First-principles data

- cesium chloride (CsCl2) [C2/m, No. 12]: BEEF-vdW (remark: without LO-TO splitting) highest phonon wavenumber at q = 0 (without LO–TO splitting) 312 cm-1